{"formula": "Sr4InGa5Si2", "sg": "Imm2, orthorhombic", "xc": "PBEsol", "atomic volume [Å3/atom]": 25.0}
{"formula": "InCl2I", "sg": "C2/m, monoclinic", "xc": "LDA", "atomic volume [Å3/atom]": 32.9}
{"formula": "Cu3Rh", "sg": "Immm, orthorhombic", "xc": "AM05", "atomic volume [Å3/atom]": 11.9}
{"formula": "Cd2Si2Bi3Sb", "sg": "C2, monoclinic", "xc": "PBEsol", "atomic volume [Å3/atom]": 32.1}
{"formula": "IrB3", "sg": "P-6m2", "xc": "PET-OMat-S (machine-learned potential)", "atomic volume [Å3/atom]": 8.6}
{"formula": "Ni2CuIn", "sg": "P4/mmm", "xc": "r²SCAN", "atomic volume [Å3/atom]": 12.9}
{"formula": "ScSnTe", "sg": "P4/nmm", "case": "at 1 GPa", "xc": "PET-OMat-S (machine-learned potential)", "atomic volume [Å3/atom]": 24.9}
{"formula": "Hf3TiC4", "sg": "Pmmm, orthorhombic", "xc": "LDA", "atomic volume [Å3/atom]": 11.5}
{"formula": "ScMnNi4", "sg": "F-43m, cubic", "xc": "HSE06", "atomic volume [Å3/atom]": 13.0}
{"formula": "Pt2Se3Te", "sg": "P3m1", "case": "-1% uniaxial strain along [1-100]", "xc": "r2SCAN+D3(BJ)", "atomic volume [Å3/atom]": 21.7}
{"formula": "CsKCd2SPo2", "sg": "Cm, monoclinic", "xc": "PBEsol", "atomic volume [Å3/atom]": 35.9}
{"formula": "Ti2W", "sg": "I4/mmm, tetragonal", "case": "+1.5% biaxial strain in the (001) plane", "xc": "vdW-DF2", "atomic volume [Å3/atom]": 17.6}